First-principles data

The V$_{C}$-H$_{i}$ associate in 4H-SiC (4H polytype, charge 0, spin 1/2, on the quasi-cubic site of C, about Cs symmetry, nucleus: C with 4 Si at 1.88 to 1.90 Å, 1.9 Å from the atom with the most spin) was studied in HSE06, where its principal ¹³C hyperfine coupling constant of smallest magnitude equals 25.8 MHz, its A(¹³C) principal value (second largest in magnitude) equals 26.8 MHz, its largest-magnitude principal component of the carbon-13 HFC tensor equals 39.3 MHz and its core spin-polarisation contribution to the ¹³C Fermi contact term equals -3.62 MHz.